Computed values

Compound & Symmetry & System & Theory & Change in total supercell magnetisation on introducing a vacancy [Bohr magnetons] \\
\hline
K$_{2}$Os$_{2}$O$_{9}$ & P-1 & neutral vacant oxygen site & DFT (r2SCAN) & 2 \\
Ba$_{2}$LaCeTi$_{2}$N$_{6}$ & P2$_{1}$ & neutral vacant nitrogen site & DFT (r2SCAN) & 0.95 \\